{"compound": "CH7CuN9", "space_group": "C2/c", "method": "r²SCAN+rVV10", "net spin moment [Bohr magnetons per atom]": 0.00}
{"compound": "V3Fe2Al2", "space_group": "R-3m", "method": "r2SCAN", "net spin moment [Bohr magnetons per atom]": 0.00}
{"compound": "KU(PO4)2", "space_group": "R-3", "method": "r²SCAN+U", "net spin moment [Bohr magnetons per atom]": 0.08}
{"compound": "Pd2AuF8", "space_group": "C2/m", "method": "r2SCAN", "net spin moment [Bohr magnetons per atom]": 0.00}